Silver on the aluminum site in alpha-Al2O3 [R-3c] was studied in HSE06 (remark: less sure for a partly filled d or f shell; the host's gap may be too narrow), where its double donor level (+/2+) above E_v equals 0.80 eV, its double donor level (+/2+) below E_c equals 7.31 eV, its donor level (0/+) above E_v equals 1.38 eV, its donor ionization energy (0/+) equals 6.73 eV, its acceptor ionization energy (-/0) equals 2.90 eV and its acceptor level (-/0) below E_c equals 5.21 eV.